Calculated properties

r²SCAN gives the (001) surface of Li2SrGeS4 (space group I-42m) a specific surface energy of 0.58 J m-2.